Compound & Symmetry & Case & Theory & Remark & Specific surface energy [J m-2] \\
\hline
ordered Hf$_{0.5}$Zr$_{0.5}$AuGa & P$\bar{6}$m2 & (10$\bar{1}$1) surface plane & r2SCAN meta-GGA & - & 1.81 \\
inverse spinel Zn$_{2}$SnO$_{4}$ & Imma & (001) surface plane & r2SCAN+rVV10 & - & 1.60 \\
CsCl-type ScRh & - & (111) surface plane & r2SCAN+rVV10 & - & 2.27 \\
Zn$_{15}$SnGe$_{16}$As$_{8}$P$_{24}$ & P1 & (101) surface plane & r2SCAN meta-GGA & may be polar & 0.79 \\
PtSbI & P42/mmc & (100) surface & r2SCAN+rVV10 & - & 0.36 \\
YGa$_{3}$N$_{4}$ & Cm & (10$\bar{1}$) surface plane & r2SCAN meta-GGA & - & 1.31 \\
ordered Ba$_{0.875}$Sr$_{0.125}$WO$_{4}$ & I$\bar{4}$ & (112) surface plane & r2SCAN meta-GGA & - & 0.58 \\
TiNiGe & Pnma & (101) surface plane, treated as non-magnetic & r2SCAN meta-GGA & - & 2.06 \\
Sm$_{2}$Co$_{5}$Ga$_{2}$ & R$\bar{3}$m & (01$\bar{1}$5) surface plane & r2SCAN meta-GGA & - & 1.61 \\
Zn2InBi5 & Cm & (20-1) surface & r2SCAN+rVV10 & perhaps lowered by a distortion & 0.46 \\
Mg$_{2}$InAsN$_{4}$ & Pmn2$_{1}$ & (120) surface plane & r2SCAN meta-GGA & - & 1.51 \\
YZnPO & P4/nmm & (103) surface & r2SCAN+rVV10 & may be polar & 1.22 \\